Simulation summary

Formula; Case; Functional; Remark; Shortest C–C adsorbate–surface bond [Å]; Shortest bond from adsorbate O to surface C [Å]; Largest adsorption-induced change in C-O bond length [Å]; Largest-magnitude change in C-C bond length on adsorption (signed) [Å]; Largest adsorption-induced change in O-H bond length [Å]
acetic acid adsorbed on bare diamond(100), with symmetric dimers (2×1); associative (non-dissociative) adsorption at 0.99 nm⁻²; r2SCAN+rVV10; "a lower magnetic state wasn't used; at best metastable, as a reacted form is lower in r2SCAN+rVV10"; 1.58; 1.43; 0.287; 0.012; 0.003